* Ce2MnN2Cl2 (I4/mmm), +3% uniaxial strain along [001]: DFT (PBEsol) (remark: doubtful) net magnetic moment μ 0.23 Bohr magnetons per atom
* wurtzite AlAs (P63mc): PBEsol0 computed band gap Eg 3.04 eV [measured: AlAs (F-43m): band gap 2.16 eV (approximate)]
* La2ReO5 (No. 87): HSE06@PBE computed min. direct gap 2.276 eV
* SnS, two-dimensional (2D) nanosheet, uniaxial strain εxx = +3.2%, x ∥ shortest lattice vector: DFT (PBEsol) lattice parameter a 4.169 Å, lattice parameter b 4.011 Å, average nearest-neighbor distance 2.550 Å, vertical height h between the lowest and highest atoms 2.790 Å, smallest first-neighbour distance of sulfur 2.550 Å, longest S bond length in the first coordination shell 2.831 Å
* AlB2As3 (P-6m2), at 6 GPa: DFT (r2SCAN) average DOS within approximately ±0.4 eV of the Fermi level 0.244 states/eV per atom
* Li2ZnSnSe4 (No. 82), +1% isotropic strain within the (001) plane: DFT (PBE) conduction-band effective mass 0.26 mₑ
* BaCdAsF (No. 129), +1% uniaxial deformation along [001]: DFT (LDA) reciprocal of the direction-averaged inverse hole effective mass 0.330 mₑ
* α-PbO (P4/nmm), -0.5% biaxial strain in the (001) plane: DFT (LDA) energy relative to the unstrained structure 0.411 meV per atom, half-trace of the in-plane stress tensor (compression negative) -0.662 GPa